Calculations on the reaction SiH3Cl(g) → SiH2Cl* + H* (dissociative adsorption) at neighbouring atoms of two dimers in one row (bare Ge and bare Ge) on 2×1-reconstructed clean Si(001) (2.36 nm² cell) with HSE06-D3(BJ)//r2SCAN+rVV10 (remark: r2SCAN+rVV10 missed its lab check on barriers; a state with two lone dangling bonds may have a lower, spin-polarized form) yield an activation barrier relative to the adsorbed state of 0.57 eV, a saddle-point energy relative to the separated reactants of 0.03 eV, a reverse activation barrier Ea(rev) of 1.63 eV and an overall energy barrier (largest rise from any state to a later one) of 0.57 eV.